Simulation summary

monoclinic As$_3$B$_5$In$_2$N$_4$ [Cm]
functional: PBEsol
volume: 12.6 A^3/atom

tetragonal Ge$_7$Sn [I-42m]
functional: GFN1-xTB (tight binding)
volume: 25.1 A^3/atom

BaCaTe2 [P4/mmm]
functional: r2SCAN+SOC
volume: 38.8 A^3/atom

orthorhombic AlGa$_3$Sb$_4$ [Amm2]
functional: PBEsol
volume: 28.7 A^3/atom